| formula | space group | case | experiment | theory | remark | result |
|---|---|---|---|---|---|---|
| rock-salt ZnO | Fm-3m | neutral H interstitial (H_{i}), periodic cell with 32 atoms | - | GGA-PBEsol | - | largest displacement of a host atom 0.237 Å |
| SrZnAlSi2 (strontium zinc aluminum silicide) | P3m1 | (11-20)-oriented surface, 6.2 Å thick film | - | PBE+D4 | - | E_vac − EF 3.50 eV |
| Mg2Cu3Zn | R-3m | neutral Zn vacancy, 24-atom cell | - | GGA-PBE | - | average outward displacement of the defect's nearest neighbors -0.066 Å; largest displacement of a host atom 0.066 Å |
| In4SbAs3 | I-42m | - | - | GGA-PBEsol | - | cell volume per atom 23.3 Å³/atom |
| (11-20)-oriented Hg5Se2Te3 surface | R3m | 6.8 Å thick film | - | GGA-PBEsol | - | EA 4.38 eV |
| PbSi3Ge2Sn2 | Fmm2 | - | - | GGA-PBEsol | - | crystallographic density Dx 5.348 g/cm³; mean nearest-neighbor separation 2.485 Å; cell length a 8.359 Å; cell length b 8.411 Å; lattice parameter c 11.91 Å; average distance d_avg from Si to the 4 nearest atoms 2.489 Å |
| (110)-oriented Cu surface | - | 8.9 Å thick film | Cu (Fm-3m): mean surface energy = 1.725 J/m² | EAM (force field) | - | surface energy σ 1.48 J m-2 |
| L21 TiAlRu2 | - | substitutional Nb on the Al site (Nb_{Al}), 12.5% Nb doping | - | r2SCAN+rVV10 | doubtful | DOS within ~0.4 eV of EF 0.563 states/eV per atom |
| (11-20)-oriented GaAlNAs surface | R3m | 7.2 Å thick film | - | GGA-PBEsol | doubtful: it includes the strain energy of another functional's geometry | surface energy σ 0.40 J m-2 |
| Ba2SrPbHf4O12 | I4/mmm | - | - | r2SCAN meta-GGA | - | cell volume per atom 14.2 Å³/atom |
| Sc3CoC4 | Immm | (100) surface, 3.4 Å film | - | GGA-PBEsol | - | surface energy σ 2.08 J m-2 |
| In3Ga4P5As2 | Cm | neutral As on the Ga site (As_{Ga}) (site 2 of 4), vs. pure elements, 28 atoms/cell | - | PBE+D3 | doubtful: it includes the strain energy of another functional's geometry | formation enthalpy 2.07 eV |
| bct In | - | - | band gap = 0 eV (a metal, no gap) | rev-vdW-DF2 | - | calculated electronic band gap 0.00 eV |
| WP | P-6m2 | neutral P-on-W antisite, 36-atom cell, P-rich | - | r2SCAN meta-GGA | - | formation enthalpy 2.78 eV |
| Ni2GeSi | Pmc21 | - | - | GGA-PBEsol | - | cell length a 3.390 Å; cell length b 5.641 Å; lattice parameter c 5.221 Å; crystallographic density Dx 7.256 g/cm³; mean nearest-neighbor separation 2.292 Å; average distance d_avg from Ni to the 10 nearest atoms 2.505 Å |
| NbS2 (niobium sulfide) | P42/mnm | - | - | DFT-LDA | - | DOS within ~0.2 eV of EF 0.505 states/eV per atom |